First-principles data

CuMoO4 (I-4) / r2SCAN+U / computed least direct gap: 2.11 eV
InAlS2 (P21/c) / r2SCAN+rVV10 / density: 3.38 g/cm³ / energy above competing phases: 109 meV/atom / cohesive energy: 4.04 eV/atom
ZrTh3O8 (Pm-3m) / r2SCAN meta-GGA / volume: 13.7 Å³ per atom
Mn5Si3-type Y5Si3 / r2SCAN meta-GGA / volume: 24.8 Å³ per atom